{"compound": "Zr4Al3", "space_group": "P6/mmm", "system": "(11-21) surface", "method": "r2SCAN", "work function [eV]": 3.81}
{"compound": "monoclinic CuTi2O5", "space_group": "C2/c, monoclinic", "method": "HSE06", "largest atomic moment [μB]": 0.76, "magnetisation [T]": 0.00, "lead of parallel spins over the best other order [meV per magnetic atom]": -7}
{"compound": "SiTeS", "space_group": "P21/c", "system": "(100) surface", "method": "r²SCAN+rVV10", "ionization potential [eV]": 5.76}
{"compound": "Gd2Mn3Cu9P7", "space_group": "P-6", "method": "r2SCAN", "shear modulus [GPa]": 59, "Young's modulus [GPa]": 152}
{"compound": "orthorhombic SrGaH5", "space_group": "Pnma, orthorhombic", "method": "G₀W₀@r²SCAN", "calculated band gap by G0W0 [eV]": 5.77}
{"compound": "monoclinic Be35MnSe36", "space_group": "Cm, monoclinic", "method": "HSE06", "calculated band gap [eV]": 3.71}
{"compound": "cubic Sr2HoSbO6", "space_group": "Fm-3m, cubic", "method": "r2SCAN", "formation energy [eV/atom]": -2.92}
{"compound": "cubic Mg16TiAl12 (111)", "space_group": "I-43m, cubic", "method": "r2SCAN", "surface energy [J/m2]": 0.83}